First-principles data

Ag3Sn (Pm-3m) was studied in WC, where its formation energy from the elements equals -0.02 eV/atom. Experimentally, Ag3Sn (ε, Pmmn) has a formation enthalpy of -16.7 kJ/mol (298 K, nominal composition Ag0.744Sn0.256, tin solution calorimetry).
Within DFT-LDA, NbW2MoSi8 (P2/m) (biaxially strained by +0.75% in the (010) plane) is found to have a cell length a of 6.454 Å, a unit-cell edge length b of 3.182 Å, a length of lattice vector c of 8.571 Å, a density of 7.954 g cm⁻³, an average distance from each atom to its closest neighbor of 2.611 Å and a shortest Mo–neighbor distance in the first coordination shell of 2.609 Å.
GaAlAs2 (P3m1) (biaxially strained by +3% in the (0001) plane) was studied in GGA-PBEsol, where its cell length a equals 4.131 Å, its length of lattice vector c equals 19.56 Å, its density equals 4.250 g cm⁻³, its average distance from each atom to its closest neighbor equals 2.479 Å, its shortest As–neighbor distance in the first coordination shell equals 2.475 Å and its first-shell As bond distance (max.) equals 2.513 Å.
Within GGA-PBE, InGa3P4 (R3m) is found to have a conduction-band effective mass of 0.09 m_e.
A two-dimensional (2D) nanosheet of WSSe (strained -0.8% along both in-plane axes) was studied in r2SCAN meta-GGA, where its total energy per atom referenced to zero strain equals 2.220 meV atom⁻¹ and its mean normal membrane stress (tension positive) equals -1.419 N/m.
Within HSE06@PBE, GaAlB2N4 (Cm) (biaxially strained by -3% in the (100) plane) is found to have a calculated VBM–CBM gap of 5.39 eV.
Within MACE-MPA-0 (machine-learned potential), wurtzite cadmium sulfide (P63mc) is found to have a c44 of 12.79 GPa, a Poisson's ratio (Hill) of 0.369, a polycrystalline longitudinal sound velocity of 3.940 km s⁻¹, an aggregate shear-wave velocity V_S of 1.798 km s⁻¹ and a θ_D from elastic constants of 202.8 K. When it is measured, the C44 is 15.3 GPa (greenockite, single crystal, 298 K, constant electric field), the Poisson's ratio is 0.38, the longitudinal speed of sound is 4.5 km/s (300 K), the transverse speed of sound is 1.8 km/s (300 K) and the Debye temperature is 215 K (from elastic constants, low-temperature limit, T = 0).
Within HSE06@PBE, BaCaMg4P4 (P2/m) (+3% biaxial strain in the (100) plane) is found to have a calculated direct band gap of 1.923 eV.